Calculated properties

- MoNa4O2N2 (P-1, No. 2), (011) surface, Na termination above Na and N: r2SCAN meta-GGA outer atoms move out from slab middle (Na) -0.01 Å